Computed values

HfZr2TiO8 (I-42m) (+2% biaxial strain in the (001) plane) was studied in DFT (PBEsol) (remark: without LO-TO splitting), where its highest-frequency Γ mode without LO–TO splitting equals 707 cm-1.

Within rSCAN, NaAlSe2 (sodium aluminum selenide) (C2, monoclinic) is found to have a theoretical E_gap of 3.18 eV.

Within HSE06 hybrid DFT, ordered Ga0.2Al0.8P0.2Sb0.8 (R3m, rhombohedral) is found to have a heat of formation of -0.31 eV/atom.

MoVC2 (molybdenum vanadium carbide) (P63/mmc, hexagonal) was studied in r2SCAN meta-GGA, where its heat of formation equals -0.26 eV/atom.

Li2SiSSe2 (Cmc21, orthorhombic) was studied in DFT (PBEsol), where its directionally averaged hole effective mass (harmonic mean) equals 0.798 m0, its Voigt–Reuss–Hill shear modulus equals 12.32 GPa, its aggregate Young's modulus Y (VRH) equals 32.98 GPa, its Poisson's ratio (Hill) equals 0.338 and its vL (polycrystal) equals 4.093 km s⁻¹.

Within r2SCAN meta-GGA, Co2Zn2Ge (cobalt zinc germanide) (P-3m1, trigonal) is found to have a D_calc of 8.042 g/cm3, a mean distance to the closest neighbouring atom of 2.397 angstrom, a lattice parameter a of 3.936 angstrom, a unit-cell edge length c of 4.944 angstrom and an average Zn-site bond length (11 nearest neighbors) of 2.665 angstrom.

Pr2Ti2O5S2 (I4/mmm, tetragonal) was studied in MACE-MPA-0 (machine-learned potential), where its average volume per atom equals 16.2 A^3/atom.

MgPd5Te (magnesium palladium telluride) (P4/mmm, tetragonal) was studied in r2SCAN meta-GGA, where its near-Fermi-level density of states (DOS, window half-width ≈ 0.2 eV) equals 0.276 states/eV per atom.